Simulation summary

bare CoSi2(111), ending in a Si-Co-Si trilayer, surface Co atom (bonded to 7 Si, and to Ti of the adsorbate; 0.6 Å below the adsorbate-free surface's top heavy atom) beside intact adsorbed Ti(NMe2)4, coverage 0.91 per nm² by RPBE ΔSCF on r2SCAN+rVV10 geometries (remark: its lab check passed, but had no case like this; its calibration, in a metal, may not carry over) -> Co 2p3/2 XPS peak position on a Fermi-referenced binding-energy scale calibrated with one measured line 778.41 eV
adsorbate-free Co(0001), surface Co atom (bonded to 9 Co, and to F of the adsorbate; 0.1 Å above the adsorbate-free surface's top heavy atom; one of 4 alike) beside reacted F2 (split into 2 × F (on Co)), at a coverage of 1.19/nm² by PBEsol ΔSCF on r2SCAN+rVV10 geometries (remark: its lab check passed, but had no case like this; its calibration, in a metal, may not carry over; other products may be lower; about the mean of a spin-split line) -> Co 2p3/2 XPS peak position on a Fermi-referenced binding-energy scale calibrated with one measured line 778.15 eV